DFT results

Within r2SCAN with half a core hole, an O atom (neighbours Zn at 1.92 Å (which has 4 O), Zn at 1.93 Å (4 O), Zn at 1.95 Å (5 O), Zn at 2.07 Å (5 O)) in amorphous Ga-Zn oxide (Ga:Zn = 1:2) (defect-free, quenched sample 6, 1 eV broadening, energy scale calibrated to ZnO's measured peak) (remark: not checked against measurements; a learned potential made the glass) is found to have a peak cross-section of the O K-edge absorption (1st of 4 peaks) of 0.77 Mb, a peak cross-section of the O K-edge absorption (2nd of 4 peaks) of 1.17 Mb, a peak cross-section of the O K-edge absorption (3rd of 4 peaks) of 0.96 Mb and a peak cross-section of the O K-edge absorption (4th of 4 peaks) of 0.71 Mb.
Within r2SCAN with half a core hole, an O atom (neighbours Ga at 1.79 Å (which has 4 O), Ga at 1.85 Å (5 O), Zn at 1.98 Å (4 O)) in low-density non-crystalline InGaZnO4 (mass density 5.53 g/cm³) (no defects, quench #8, broadening = 1 eV, energy calibrated to expt. ZnO peak) (remark: not checked against measurements; a learned potential made the glass) is found to have a peak cross-section of the O K-edge absorption (1st of 2 peaks) of 1.32 Mb and a peak cross-section of the O K-edge absorption (2nd of 2 peaks) of 0.57 Mb.
An O atom (neighbours Zn at 1.92 Å (which has 4 O), Ga at 1.92 Å (4 O), Ga at 1.97 Å (5 O), In at 2.28 Å (6 O)) in amorphous oxide with a metal composition of In:Ga:Zn = 2:3:1 (no defects, quench #6, broadening = 1 eV, energy calibrated to expt. ZnO peak) was studied in r2SCAN with a full core hole (remark: not checked against measurements; a learned potential made the glass), where its peak cross-section of the O K-edge absorption (1st of 2 peaks) equals 1.51 Mb and its peak cross-section of the O K-edge absorption (2nd of 2 peaks) equals 0.60 Mb.
Within r2SCAN with half a core hole, an O atom (neighbours Ga at 1.87 Å (which has 4 O), Zn at 1.88 Å (3 O), In at 2.07 Å (5 O); 3.83 Å from the defect) at an O vacancy (charge 0; the missing O was bonded to 2 In, 1 Ga and 1 Zn; nearest metals In at 1.8 Å, Zn at 1.9 Å, In at 2.3 Å, Zn at 3.2 Å and Ga at 3.2 Å) in amorphous oxide with a metal composition of In:Ga:Zn = 1:3:2 (broadening of 1 eV, energy axis shifted so the ZnO peak matches experiment) (remark: not checked against measurements; a learned potential made the glass; includes a lasting rearrangement of the glass) is found to have a peak cross-section of the O K-edge absorption (1st of 5 peaks) of 0.97 Mb, a peak cross-section of the O K-edge absorption (2nd of 5 peaks) of 0.88 Mb, a peak cross-section of the O K-edge absorption (3rd of 5 peaks) of 0.87 Mb, a peak cross-section of the O K-edge absorption (4th of 5 peaks) of 0.48 Mb and a peak cross-section of the O K-edge absorption (5th of 5 peaks) of 0.55 Mb.
An O atom (of a hydroxyl; neighbours Ga at 1.85 Å (which has 4 O), Zn at 2.18 Å (5 O); H at 0.972 Å; 0.97 Å from the defect) at interstitial H (charge +1; as a hydroxyl; nearest metals Ga at 2.4 Å, Zn at 2.5 Å, Ga at 3.1 Å, In at 3.2 Å and Zn at 3.7 Å) in amorphous In-Ga-Zn oxide (In:Ga:Zn = 3:2:1) (1 eV broadening, energy scale calibrated to ZnO's measured peak) was studied in LAK with a full core hole on r2SCAN geometries (remark: not checked against measurements; a learned potential made the glass), where its peak cross-section of the O K-edge absorption (the only peak) equals 1.56 Mb.
An O atom (neighbours Ga at 1.97 Å (which has 4 O), In at 2.17 Å (5 O), In at 2.22 Å (6 O), In at 2.24 Å (5 O); 2.65 Å from the defect) at an O vacancy (charge 0; the missing O was bonded to 4 In; nearest metals In at 1.8 Å, In at 1.9 Å, In at 2.4 Å, In at 2.5 Å and Ga at 3.5 Å) in amorphous indium-gallium oxide (2:1 In:Ga) (broadening of 1 eV, energy axis shifted so the ZnO peak matches experiment) was studied in LAK with a full core hole on r2SCAN geometries (remark: not checked against measurements; a learned potential made the glass), where its peak cross-section of the O K-edge absorption (1st of 3 peaks) equals 1.57 Mb, its peak cross-section of the O K-edge absorption (2nd of 3 peaks) equals 0.54 Mb and its peak cross-section of the O K-edge absorption (3rd of 3 peaks) equals 0.66 Mb.
Within LAK with a full core hole on r2SCAN geometries, an O atom (neighbours Ga at 1.89 Å (which has 5 O), Ga at 1.89 Å (5 O), In at 2.17 Å (6 O)) in amorphous indium-gallium oxide (1:1 In:Ga) (no defects, quench #8, broadening = 1 eV, energy calibrated to expt. ZnO peak) (remark: not checked against measurements; a learned potential made the glass) is found to have a peak cross-section of the O K-edge absorption (1st of 3 peaks) of 1.12 Mb, a peak cross-section of the O K-edge absorption (2nd of 3 peaks) of 0.63 Mb and a peak cross-section of the O K-edge absorption (3rd of 3 peaks) of 0.80 Mb.
An O atom (of a hydroxyl; neighbours Ga at 1.93 Å (which has 4 O), Zn at 2.06 Å (4 O), In at 2.31 Å (6 O); H at 0.982 Å; 0.98 Å from the defect) at interstitial H (charge +1; as a hydroxyl; nearest metals Ga at 2.4 Å, Zn at 2.5 Å, Ga at 2.7 Å, Zn at 2.8 Å and In at 2.9 Å) in amorphous oxide with a metal composition of In:Ga:Zn = 1:1:2 (broadening of 1 eV, energy axis shifted so the ZnO peak matches experiment) was studied in r2SCAN with half a core hole (remark: not checked against measurements; a learned potential made the glass), where its peak cross-section of the O K-edge absorption (the only peak) equals 1.38 Mb.
An O atom (neighbours In at 2.11 Å (which has 6 O), In at 2.13 Å (6 O), In at 2.20 Å (5 O), In at 2.35 Å (6 O); 2.3 Å from the defect) at an O vacancy (charge +2; the missing O was bonded to 4 In; nearest metals In at 2.1 Å, In at 2.3 Å, In at 2.6 Å, In at 2.7 Å and In at 3.3 Å) in amorphous In2O3 (1 eV broadening, energy scale calibrated to ZnO's measured peak) was studied in r2SCAN with half a core hole (remark: not checked against measurements; a learned potential made the glass), where its peak cross-section of the O K-edge absorption (1st of 4 peaks) equals 1.26 Mb, its peak cross-section of the O K-edge absorption (2nd of 4 peaks) equals 0.73 Mb, its peak cross-section of the O K-edge absorption (3rd of 4 peaks) equals 0.85 Mb and its peak cross-section of the O K-edge absorption (4th of 4 peaks) equals 0.54 Mb.
An O atom (neighbours Zn at 1.98 Å (which has 4 O), In at 2.10 Å (5 O), In at 2.26 Å (5 O), In at 2.28 Å (5 O)) in amorphous oxide with a metal composition of In:Ga:Zn = 5:1:3 (no defects, quench #5, broadening = 1 eV, energy calibrated to expt. ZnO peak) was studied in r2SCAN with half a core hole (remark: not checked against measurements; a learned potential made the glass), where its peak cross-section of the O K-edge absorption (1st of 2 peaks) equals 1.26 Mb and its peak cross-section of the O K-edge absorption (2nd of 2 peaks) equals 0.85 Mb.
An O atom (neighbours Ga at 1.81 Å (which has 4 O), Ga at 1.84 Å (4 O), Ga at 2.16 Å (5 O)) in amorphous Ga2O3 (a-Ga2O3) (no defects, quench #7, broadening = 1 eV, energy calibrated to expt. ZnO peak) was studied in r2SCAN with half a core hole (remark: not checked against measurements; a learned potential made the glass), where its peak cross-section of the O K-edge absorption (1st of 4 peaks) equals 1.03 Mb, its peak cross-section of the O K-edge absorption (2nd of 4 peaks) equals 0.80 Mb, its peak cross-section of the O K-edge absorption (3rd of 4 peaks) equals 1.11 Mb and its peak cross-section of the O K-edge absorption (4th of 4 peaks) equals 0.53 Mb.
Within r2SCAN with half a core hole, an O atom (of a hydroxyl; neighbours Ga at 1.88 Å (which has 5 O), Zn at 1.90 Å (4 O); H at 0.989 Å; 0.99 Å from the defect) at interstitial H (charge +1; as a hydroxyl; nearest metals Ga at 2.4 Å, Zn at 2.5 Å, Zn at 2.6 Å, Ga at 2.7 Å and Ga at 3.0 Å) in amorphous Ga-Zn oxide (Ga:Zn = 2:1) (1 eV broadening, energy scale calibrated to ZnO's measured peak) (remark: not checked against measurements; a learned potential made the glass; includes a lasting rearrangement of the glass) is found to have a peak cross-section of the O K-edge absorption (1st of 4 peaks) of 0.64 Mb, a peak cross-section of the O K-edge absorption (2nd of 4 peaks) of 0.70 Mb, a peak cross-section of the O K-edge absorption (3rd of 4 peaks) of 1.16 Mb and a peak cross-section of the O K-edge absorption (4th of 4 peaks) of 1.21 Mb.
An O atom (neighbours Zn at 1.82 Å (which has 3 O), In at 2.09 Å (5 O), In at 2.10 Å (5 O)) in amorphous oxide with a metal composition of In:Ga:Zn = 5:1:6 (no defects, quench #5, broadening = 1 eV, energy calibrated to expt. ZnO peak) was studied in LAK with a full core hole on r2SCAN geometries (remark: not checked against measurements; a learned potential made the glass), where its peak cross-section of the O K-edge absorption (1st of 3 peaks) equals 1.01 Mb, its peak cross-section of the O K-edge absorption (2nd of 3 peaks) equals 0.56 Mb and its peak cross-section of the O K-edge absorption (3rd of 3 peaks) equals 0.45 Mb.
An O atom (neighbours Zn at 1.95 Å (which has 4 O), In at 2.12 Å (6 O), In at 2.22 Å (6 O), Zn at 2.26 Å (6 O)) in amorphous In-Ga-Zn oxide (In:Ga:Zn = 2:1:3) (defect-free, quenched sample 3, 1 eV broadening, energy scale calibrated to ZnO's measured peak) was studied in r2SCAN with half a core hole (remark: not checked against measurements; a learned potential made the glass), where its peak cross-section of the O K-edge absorption (1st of 4 peaks) equals 1.02 Mb, its peak cross-section of the O K-edge absorption (2nd of 4 peaks) equals 0.92 Mb, its peak cross-section of the O K-edge absorption (3rd of 4 peaks) equals 0.87 Mb and its peak cross-section of the O K-edge absorption (4th of 4 peaks) equals 0.41 Mb.
An O atom (neighbours Zn at 1.89 Å (which has 4 O), In at 2.07 Å (5 O), In at 2.14 Å (5 O), In at 2.34 Å (4 O); 2.79 Å from the defect) at an O vacancy (charge 0; the missing O was bonded to 3 In; nearest metals In at 1.5 Å, In at 1.9 Å, In at 2.7 Å, In at 2.8 Å and Zn at 2.9 Å) in amorphous In-Zn oxide (In:Zn = 5:1) (1 eV broadening, energy scale calibrated to ZnO's measured peak) was studied in LAK with a full core hole on r2SCAN geometries (remark: not checked against measurements; a learned potential made the glass), where its peak cross-section of the O K-edge absorption (1st of 2 peaks) equals 0.99 Mb and its peak cross-section of the O K-edge absorption (2nd of 2 peaks) equals 0.64 Mb.
Within LAK with a full core hole on r2SCAN geometries, an O atom (neighbours Zn at 1.96 Å (which has 4 O), Zn at 2.00 Å (4 O), Zn at 2.01 Å (4 O), In at 2.37 Å (6 O)) in amorphous In-Zn oxide (In:Zn = 1:3) (defect-free, quenched sample 6, 1 eV broadening, energy scale calibrated to ZnO's measured peak) (remark: not checked against measurements; a learned potential made the glass) is found to have a peak cross-section of the O K-edge absorption (1st of 3 peaks) of 0.99 Mb, a peak cross-section of the O K-edge absorption (2nd of 3 peaks) of 0.86 Mb and a peak cross-section of the O K-edge absorption (3rd of 3 peaks) of 0.49 Mb.
Within r2SCAN with half a core hole, an O atom (neighbours Zn at 1.88 Å (which has 4 O), Ga at 1.88 Å (4 O), Ga at 1.90 Å (5 O); 2.03 Å from the defect) at an O vacancy (charge +2; the missing O was bonded to 1 In, 2 Ga and 1 Zn; nearest metals Ga at 1.9 Å, Zn at 2.2 Å, In at 2.3 Å, Ga at 2.4 Å and Ga at 3.5 Å) in amorphous oxide with a metal composition of In:Ga:Zn = 1:4:1 (broadening of 1 eV, energy axis shifted so the ZnO peak matches experiment) (remark: not checked against measurements; a learned potential made the glass; includes a lasting rearrangement of the glass) is found to have a peak cross-section of the O K-edge absorption (1st of 4 peaks) of 1.29 Mb, a peak cross-section of the O K-edge absorption (2nd of 4 peaks) of 0.92 Mb, a peak cross-section of the O K-edge absorption (3rd of 4 peaks) of 0.68 Mb and a peak cross-section of the O K-edge absorption (4th of 4 peaks) of 0.66 Mb.
Within LAK with a full core hole on r2SCAN geometries, an O atom (neighbours Ga at 1.89 Å (which has 4 O), In at 2.20 Å (5 O), In at 2.23 Å (6 O), In at 2.35 Å (5 O)) in amorphous In-Ga-Zn oxide (In:Ga:Zn = 2:1:2) (defect-free, quenched sample 5, 1 eV broadening, energy scale calibrated to ZnO's measured peak) (remark: not checked against measurements; a learned potential made the glass) is found to have a peak cross-section of the O K-edge absorption (1st of 3 peaks) of 1.03 Mb, a peak cross-section of the O K-edge absorption (2nd of 3 peaks) of 0.56 Mb and a peak cross-section of the O K-edge absorption (3rd of 3 peaks) of 0.51 Mb.
An O atom (of a hydroxyl; neighbours Ga at 1.97 Å (which has 5 O), In at 2.13 Å (4 O), In at 2.60 Å (6 O); H at 0.988 Å; 0.99 Å from the defect) at interstitial H (charge +1; as a hydroxyl; nearest metals Ga at 2.5 Å, In at 2.6 Å, In at 2.9 Å, In at 3.0 Å and In at 3.1 Å) in amorphous indium-gallium oxide (3:1 In:Ga) (broadening of 1 eV, energy axis shifted so the ZnO peak matches experiment) was studied in r2SCAN with half a core hole (remark: not checked against measurements; a learned potential made the glass), where its peak cross-section of the O K-edge absorption (1st of 2 peaks) equals 1.33 Mb and its peak cross-section of the O K-edge absorption (2nd of 2 peaks) equals 1.16 Mb.
An O atom (neighbours In at 2.13 Å (which has 4 O), In at 2.21 Å (5 O), In at 2.38 Å (6 O), In at 2.40 Å (5 O); 2.5 Å from the defect) at an O vacancy (charge +2; the missing O was bonded to 4 In; nearest metals In at 2.3 Å, In at 2.5 Å, In at 2.5 Å, In at 3.1 Å and In at 3.6 Å) in amorphous oxide with a metal composition of In:Ga:Zn = 10:1:1 (broadening of 1 eV, energy axis shifted so the ZnO peak matches experiment) was studied in r2SCAN with a full core hole (remark: not checked against measurements; a learned potential made the glass), where its peak cross-section of the O K-edge absorption (1st of 3 peaks) equals 1.06 Mb, its peak cross-section of the O K-edge absorption (2nd of 3 peaks) equals 0.87 Mb and its peak cross-section of the O K-edge absorption (3rd of 3 peaks) equals 0.76 Mb.
Within r2SCAN with a full core hole, an O atom (neighbours Zn at 1.87 Å (which has 4 O), Zn at 1.99 Å (4 O), Zn at 2.00 Å (4 O), Zn at 2.28 Å (5 O)) in amorphous gallium-zinc oxide (1:1 Ga:Zn) (no defects, quench #4, broadening = 1 eV, energy calibrated to expt. ZnO peak) (remark: not checked against measurements; a learned potential made the glass) is found to have a peak cross-section of the O K-edge absorption (1st of 2 peaks) of 1.02 Mb and a peak cross-section of the O K-edge absorption (2nd of 2 peaks) of 0.98 Mb.
Within r2SCAN with half a core hole, an O atom (of a hydroxyl; neighbours Zn at 1.99 Å (which has 4 O), In at 2.15 Å (6 O); H at 0.986 Å; 0.99 Å from the defect) at interstitial H (charge +1; as a hydroxyl; nearest metals Zn at 2.3 Å, Zn at 2.5 Å, In at 2.7 Å, Ga at 2.9 Å and Ga at 3.0 Å) in amorphous oxide with a metal composition of In:Ga:Zn = 2:2:1 (broadening of 1 eV, energy axis shifted so the ZnO peak matches experiment) (remark: not checked against measurements; a learned potential made the glass; includes a lasting rearrangement of the glass) is found to have a peak cross-section of the O K-edge absorption (1st of 3 peaks) of 0.61 Mb, a peak cross-section of the O K-edge absorption (2nd of 3 peaks) of 0.88 Mb and a peak cross-section of the O K-edge absorption (3rd of 3 peaks) of 1.40 Mb.
An O atom (of a hydroxyl; neighbours In at 2.09 Å (which has 5 O), In at 2.17 Å (6 O); H at 0.980 Å; 0.98 Å from the defect) at interstitial H (charge +1; as a hydroxyl; nearest metals Zn at 2.3 Å, In at 2.6 Å, In at 2.8 Å, In at 2.9 Å and Zn at 3.2 Å) in amorphous indium-zinc oxide (1:2 In:Zn) (broadening of 1 eV, energy axis shifted so the ZnO peak matches experiment) was studied in r2SCAN with half a core hole (remark: not checked against measurements; a learned potential made the glass), where its peak cross-section of the O K-edge absorption (1st of 2 peaks) equals 0.85 Mb and its peak cross-section of the O K-edge absorption (2nd of 2 peaks) equals 1.39 Mb.
Within LAK with a full core hole on r2SCAN geometries, an O atom (neighbours Ga at 1.85 Å (which has 4 O), In at 2.09 Å (6 O), In at 2.14 Å (5 O)) in amorphous indium-gallium oxide (1:2 In:Ga) (no defects, quench #1, broadening = 1 eV, energy calibrated to expt. ZnO peak) (remark: not checked against measurements; a learned potential made the glass) is found to have a peak cross-section of the O K-edge absorption (1st of 2 peaks) of 0.86 Mb and a peak cross-section of the O K-edge absorption (2nd of 2 peaks) of 0.95 Mb.